Computed values

1. orthorhombic Sc2Ag [No. 62]: r²SCAN crystal density 5.04 g/cm3, cohesion energy 3.84 eV per atom, density of states at the Fermi level 0.71 per eV per atom
2. cubic Ca6Sn2ON (111) surface [No. 225]: r²SCAN surface energy per unit area 1.06 J/m²
3. trigonal CsCu3S2 [No. 164], H at an interstitial site (H_i): the study of a defect (r²SCAN+rVV10, against HSE06's band edges) mid-gap defect formation energy in the most favourable chemical-potential limit 1.56 eV, E_f(H_i⁺, E_F = E_VBM) 1.03 eV
4. hexagonal AcPtP [No. 187]: r²SCAN crystal density 11.00 g/cm3, energy relative to competing phases 8 meV/atom, cohesion energy 5.68 eV per atom, density of states at the Fermi level 0.34 per eV per atom